Calculated properties

Crystal	Space group	Case	Functional	Remark	Surface energy [J/m²]
Zn₂PtHf (331)	Fm3̄m, no. 225	-	r²SCAN	perhaps lowered by a distortion	1.34
OF (201̄)	C2/c, no. 15	-	r²SCAN+rVV10	-	0.13
FeMgLuO₄ (101̄1)	R3m, no. 160	-	r²SCAN+U	may be polar	1.23
SmTl₂Cl₅ (100)	Pnma, no. 62	-	r²SCAN+rVV10	-	0.27
AlTlGe₂O₆ (110)	I4₁/a, no. 88	-	r²SCAN	-	0.89
FeMn₂KO₆ (001)	Cmcm, no. 63	-	r²SCAN+U	may be polar	0.93
La5NdAl6O18	P321	(01-11) surface	r²SCAN	-	1.62
CdI2-type GeTe₂ (112̄0)	-	-	r²SCAN+D4	-	0.07
rock-salt SnSe (110)	Fm3̄m, no. 225	-	r²SCAN+rVV10	-	0.36
Ti₂HfN₃ (010)	Immm, no. 71	-	r²SCAN	-	1.54
PtIrSb₃ (011̄2)	R3̄, no. 148	-	r²SCAN	-	0.75
Bi₃SiS₆ (130)	Cmc2₁, no. 36	-	r²SCAN+rVV10	perhaps lowered by a distortion	0.26
MgNiMnF6	P42nm	(100) surface	r²SCAN+U	-	0.77
Bi₈SiF₆ (101̄)	P1, no. 1	-	r²SCAN	perhaps lowered by a distortion	0.19
ScTeI (001)	Pmmn, no. 59	-	r²SCAN+D4	-	0.10
Al₂NdLaO₆ (011̄8)	R32, no. 155	-	r²SCAN	-	1.64
orthorhombic ZnSb	Pbca	(111) surface	r²SCAN	-	0.40
Zr₂B₂N (011̄5)	R3̄m, no. 166	-	r²SCAN	-	2.03
W₃Ta₂Ge₂Si₈ (001)	I4/mmm, no. 139	-	r²SCAN+rVV10	-	1.74
NOF3	Pnma	(011) surface	r²SCAN+rVV10	-	0.05
AuTlS (100)	Cmce, no. 64	-	r²SCAN	-	0.18
Ti₄Li₂O₉ (0001)	P3̄c1, no. 165	-	r²SCAN	-	1.10
GaTl₂Ge₂Si₂BO₁₂ (011)	C2/c, no. 15	-	r²SCAN	-	0.81
NbBa₂TlO₆ (331)	Fm3̄m, no. 225	-	r²SCAN	may be polar	1.05
SmAcBe2O5	C2	(20-1) surface	r²SCAN	-	1.21
Ni₄FeGd (101)	Pmma, no. 51	-	r²SCAN	-	1.99
Zn2AuAlTe4	I-42m	(102) surface	r²SCAN+rVV10	-	0.39
AlTaSi (100)	Fdd2, no. 43	-	r²SCAN	-	2.21
GaZnBa₄N₄ (100)	I4₁/amd, no. 141	-	r²SCAN+rVV10	-	0.51
PbSn3O8	P2	(100) surface	r²SCAN+rVV10	-	1.87
B₅P₅H₂₀F₄ (101)	P1, no. 1	-	r²SCAN	-	0.13
SnAl₂Se (112)	I4̄2d, no. 122	-	r²SCAN	may be polar	0.63